DFT results

- a single Zn adatom at an A step (with a square microfacet) of Al(111): transition-state theory on r2SCAN+rVV10 (remark: this method missed its lab check on barriers; only a scale, as the barrier is under 3 kT) rate per path of descending the step by a hop (400 °C) 1.3e+11 s⁻¹